PET-MAD-S 1.6 (machine-learned potential) run on tetragonal Pt3Zr5 in P-4m2 finished: volume = 19 Å³ per atom